Simulation summary

mTASK gives Y2SiCrO8 (I-4) (at 6 GPa) a computed band gap of 1.2 eV.
DFT-PBEsol gives Mo3SSe7V (Pm) a computed band gap of 0.0 eV.
hybrid DFT (HSE06) predicts that BGaIn2NP3 (P1) (-1% biaxial strain in the (010) plane) has a computed band gap of 0.8 eV.
DFT-PBEsol predicts that V5Zr (Cmmm) has a computed band gap of 0.0 eV.
DFT (LDA) gives Cs3Tl2GaO6 (C2/m) (+1.5% biaxial strain in the (010) plane, other dimensions held) a computed band gap of 1.1 eV.
DD-RSH-CAM gives AsOF (Cc) (at 2 GPa) a computed band gap of 7.3 eV.
DFT (r2SCAN) gives F6GaTl (R-3) a computed band gap of 3.5 eV.
r2SCAN50 predicts that Ga2Al2AsSb3 (Fmm2) (Aem2 order) has a computed band gap of 3.0 eV.
hybrid DFT (HSE06) predicts that Mg2Pb5S5Se2 (Cm) (-3% uniaxial strain along [010]) has a computed band gap of 0.8 eV.
DFT (LDA) predicts that indium(I) selenide (In2Se) (P-3m1) has a computed band gap of 0.0 eV.
rVV10 gives C12H8AgN5O3 (C2) (at 1.5 GPa) a computed band gap of 1.5 eV.
MS-PBEl predicts that C4HfMoNb2 (C2/m) has a computed band gap of 0.0 eV.